First-principles data

| formula | case | theory | remark | result |
|---|---|---|---|---|
| gaseous CF3CH2CF3 | name: 1,1,1,3,3,3-hexafluoropropane | ωB97M-V//ωB97X-D3(BJ) | the ion is at best metastable | C 2p weight in the excess-electron MO of the rearranged anion 60 %; F 2p weight in the excess-electron MO of the rearranged anion 18 %; C 2s weight in the excess-electron MO of the rearranged anion 11 %; H 1s weight in the excess-electron MO of the rearranged anion 6 %; r.m.s. radius of the captured electron's orbital in the anion after structural rearrangement 1.6 Å |
| gaseous IrCp(C2Me2)(CO) | name: (2-butyne)(carbonyl)(cyclopentadienyl)iridium | ωB97M-V//ωB97X-D3(BJ) | - | C 2p weight in the excess-electron MO of the rearranged anion 52 %; Ir 5d weight in the excess-electron MO of the rearranged anion 43 %; r.m.s. radius of the captured electron's orbital in the anion after structural rearrangement 2.2 Å |